Ga3Te2S (C2/m)
functional: r²SCAN+D3(BJ)
mean electron effective mass: 0.36 electron masses

A15 Mo3Ir, Pt-on-Ir substitution (PtIr), dopant: Pt, 25%
functional: LDA
density of states within about 0.4 eV of the Fermi level: 1.085 states/eV per atom

In5NP2As2 (Cm), neutral In vacancy (site 2 of 5), 30-atom cell, from the pure elements
functional: PET-OMat-S+D3(BJ) (machine-learned potential)
formation energy: 3.02 eV

zincite (zinc monoxide), neutral Zn vacancy defect (VZn), Zn-rich environment, 36 atoms per supercell
functional: PW91
remark: doubtful: it includes the strain energy of another functional's geometry
formation energy: 5.80 eV